At the LAK on r2SCAN geometries level, an O atom (bonded to 2 In and 1 Ga; 2.03 Å from the defect) at interstitial H (charge +1; as a hydroxyl; nearest metals Zn at 2.6 Å, In at 2.6 Å, In at 2.7 Å, In at 2.7 Å and In at 2.8 Å) in amorphous mixed oxide of indium, gallium and zinc in the atomic proportions 5:1:3 (remark: such values missed their lab check; a learned potential made the glass) shows a quadrupole coupling C_Q of ¹⁷O of 4.45 MHz.
At the LDA on r2SCAN+rVV10 geometries level, an unsupported (011) nanosheet comprising 8 cationic layers of orthorhombic Pca21-HfO2 (polar axis c, with 1 × (O replaced by 2 F) on each face per 37 Å² cell) (remark: not checked against measurements; includes the effect of the field from its faces' net charge; the bare film is only metastable; it may have no barrier to the lower form; only metastable) shows an energy change from the bare film (per O replaced by 2 F, taking up HF and giving off H2O, negative if favorable) of -3.003 eV.